RbAc2US6 in R3; r2SCAN+rVV10; electron mass m* in the basal (ab) plane 14 m_0; effective mass of electrons along the crystallographic c axis 7.8 m_0
phosphorus pentoxide in Fdd2; DFT (r2SCAN); m_e* along b 0.46 m_0; electron mass parallel to the a-axis 0.51 m_0; effective mass of electrons along the crystallographic c axis 0.73 m_0